Computed values

## Ca2FeVO6 (C2/m)
r²SCAN results
largest single-site spin moment (m<sub>max</sub>): 4.040 μ_B

## Mn2NiZn (P4/mmm), +2% uniaxial strain along [100], other dimensions held
PET-OMat-S (machine-learned potential) results
strain energy: 2.428 meV atom⁻¹
σ<sub>uniaxial</sub> (tensile > 0): 2.796 GPa

## LaTiO2Te (P4/mmm)
r²SCAN results
crystal density: 6.152 g/cm^3
average nearest-neighbor distance: 2.380 Å
lattice parameter a: 4.179 Å
c: 5.353 Å
mean bond length between the Te site and its 2 nearest neighbours: 2.677 Å

## CoNi<sub>3</sub> intermetallic (P6<sub>3</sub>/mmc, hexagonal)
LDA results
DOS near E<sub>F</sub> (about ±0.2 eV): 1.560 states/eV per atom
spin polarisation of the electronic states near the Fermi level: -77.17 %
largest single-site spin moment (m<sub>max</sub>): 1.678 μ_B
lab value: CoNi3 (Fm-3m): ordered moment = 1.9 μB (for Co, neutron diffraction)